Calculated properties

wurtzite AlN (P63mc), O on N's site by DFT-HSE06 (remark: this charge state isn't settled) → closest oxygen–aluminum distance, charge state -1 1.75 Å, O displacement from the ideal lattice site, charge state -1 0.91 Å
ordered In0.75Al0.25As (P-43m, cubic), oxygen atom occupying an arsenic lattice site, an ordered alloy by r2SCAN+rVV10 → closest oxygen–aluminum distance, charge state -1 1.77 Å, O displacement from the ideal lattice site, charge state -1 0.77 Å
zinc-blende AlP (F-43m, cubic), oxygen atom occupying a phosphorus lattice site by DD-RSH-CAM → closest oxygen–aluminum distance, charge state +1 1.94 Å, O displacement from the ideal lattice site, charge state +1 0.50 Å, closest oxygen–aluminum distance, charge state 0 1.90 Å, O displacement from the ideal lattice site, charge state 0 0.60 Å, closest oxygen–aluminum distance, charge state -1 1.83 Å, O displacement from the ideal lattice site, charge state -1 0.80 Å